Crystal & Space group & Case & Method & Result \\
\hline
MnHfSb2 & P-3m1 & (10-10) surface, 13.7 Å film & DFT-r2SCAN & near-Fermi-level density of states (DOS, window half-width ≈ 0.2 eV) 0.495 states/eV per atom; spin polarization P close to the Fermi level 11.41 %; maximum spin magnetic moment on a single atom 3.885 μ_B \\
WN2 & P6422 & (11-20) surface, 6.8 Å film & HISS+SOC & EA 5.58 eV \\